DFT results

Crystal & Space group & Method & Volume [Å³/atom] \\
\hline
Pb4SnSe2Te3 & Imm2 & PET-OMAD-S (machine-learned potential) & 31.1 \\